DFT results

At the PET-MAD-S 1.6 (machine-learned potential) level, hexagonal InCu2Sb (indium copper antimonide) (P-6m2) shows a ΔH_f of 0.0 eV atom⁻¹.